First-principles data

Fe2MnNi (P4/mmm, no. 123)
functional: PET-OMat-S (machine-learned potential)
average volume per atom: 11.1 Å³ per atom